r2SCAN+rVV10 run on W(110) + 21.2 O/nm² (adsorbed on the bare surface), 0.85 nm² surface cell (remark: a rebuilt layer, which a real surface needn't reach; this coverage is unstable against its neighbours, or a lower structure was missed) finished: avg. Bader partial charge prior to modification, surface W binding 3 added O = -0.07 e, mean net atomic charge (Bader) after modification, surface W with 3 added O neighbours = 0.98 e, avg. W-W back bond length, surface before modification, intact bonds, surface W with 3 added O = 2.717 Å, mean bond distance from surface W carrying 3 added O to its back-bonded W neighbours, intact bonds, after modification = 2.737 Å
ωB97X-D3(BJ) run on gaseous BMe3(PH3)⁺, doublet, cation of: trimethyl(phosphine)boron finished: largest ∠C–B–P = 113 deg
HSE06 run on hexagonal BN, O replacing N (ON), at the measured lattice, charge 0, spin 1/2, about Cs symmetry, nucleus: B with 2 N at 1.47 Å and 1 O at 1.61 Å, with the most spin (remark: in a test radical the isotropic part was over 25% off the all-electron value) finished: smallest-magnitude ¹¹B A-tensor principal component = 306 MHz, principal ¹¹B hyperfine coupling constant with the second-largest absolute value = 307 MHz, largest-magnitude principal value of the ¹¹B hyperfine tensor = 415 MHz, core-polarization correction to the ¹¹B Fermi-contact hyperfine coupling = -41.6 MHz
PBEsol on HSE06 geometries run on β-Si3N4, interstitial C atom (C(i)), charge +1, spin 1/2, about C1 symmetry, nucleus: N with 3 Si at 1.71 to 1.73 Å, 2.77 Å from the atom with the most spin finished: ¹⁴N isotropic hyperfine coupling constant = 5.71 MHz, axial part b of the ¹⁴N hyperfine interaction (A∥ = a_iso + 2b) = 1.33 MHz, ¹⁴N nuclear quadrupole coupling constant = -1.91 MHz, integrated spin magnetization in the atom's Voronoi volume = 0.026 electrons
r2SCAN-D4//ωB97X-D3(BJ) run on gas-phase ion-pair formation e⁻ + Ga(allyl)Me2 → GaMe2⁺ + allyl⁻ + e⁻ (remark: not checked against measurements) finished: thermochemical reaction threshold ΔE(0 K) = 7.97 eV
optB88-vdW//rev-vdW-DF2 run on the reaction Ru(CH2CHCH2)2(cod)(g) + 6 HCHO(g) → Ru(s) + 7 C2H2(g) + 6 CO(g) + 10 H2(g), cod: 1,5-cyclooctadiene (remark: this method missed its lab check, putting depositions too far uphill) finished: electronic energy of reaction = 18.72 eV, ΔrG at 200 °C, pi = 1 bar for every gas = 4.99 eV, ΔrG at 300 °C, pi = 1 bar for every gas = 2.65 eV, ΔrG at 400 °C, pi = 1 bar for every gas = 0.29 eV
r2SCAN+SOC + Boltzmann transport with a constant mean free path run on ZrRhSn (P-62c), r2SCAN structure (remark: not checked against measurements) finished: orbital MR (B ⊥ I, Bλ = 100 T nm, three-axis average) = 1.1 %, orbital MR (B ⊥ I, Bλ = 1000 T nm, three-axis average) = 48 %, longitudinal orbital MR (three-axis average, field × mean free path = 100 T nm) = 0.69 %, longitudinal orbital MR (three-axis average, field × mean free path = 1000 T nm) = 29 %
PBEsol on r2SCAN geometries run on SiO2, PKA on the O sublattice, 180-atom α-quartz-type supercell at 0 K, 14.3 eV transferred to a primary knock-on atom with 2 bonded Si neighbors, impulse tilted approx. 3° from [0001] and 68° from the direction toward one of them, O atom at forward distance 3.0 Å and perpendicular distance 1.2 Å, individual trajectory (remark: not checked against measurements) finished: excess energy of the relaxed damaged cell over the undamaged cell = 7.60 eV
r²SCAN run on C (Fd-3m), interstitial P finished: Bader charge on P for defect charge state q = +1 = 3.30 e, Bader charge on P for defect charge state q = 0 = 3.38 e, Bader charge on P for defect charge state q = -1 = 3.44 e
r²SCAN run on Ir (Fm-3m), freestanding 0.77-nm-thick (100)-oriented thin film, slab of 4 atomic layers, ordered H adlayer (6.7 atoms/nm²) on the top surface, 300 K, transport along [011] (remark: not checked against measurements) finished: width-normalized ballistic conductance = 16.8 G₀/nm, G_ballistic/A = 1.69 ×10¹⁵ S/m², ballistic G/A as a fraction of the bulk value = 0.842, conductivity ratio σ/σ_bulk assuming equal, constant relaxation times = 0.533, ballistic conductance normalized to the clean-film value in the same crystallographic direction = 0.760
r²SCAN run on hexagonal GaN, complex formed by Li replacing Ga and O replacing N (LiGa–ON), minimum-energy configuration at every charge state (remark: not checked against measurements) finished: (0/−) charge transition level above the VBM = 0.30 eV, d(ET − EV)/dp, 0/-1 level = -4 meV/GPa, pressure coefficient of the (0/-1) transition level relative to the conduction band, as depth below the CBM = 40 meV/GPa
optB88-vdW//r2SCAN+rVV10 run on bare (100) face of TiN, reaction ZnEt2 → C4H9Zn* + H* (by C-H scission, on the surface's metal atoms; ZnEt2 = diethylzinc), 1.16 nm² supercell (remark: r2SCAN+rVV10 missed its lab check on barriers) finished: Ea from the adsorbed state = 1.75 eV, ΔETS (vs. separated reactants) = 0.72 eV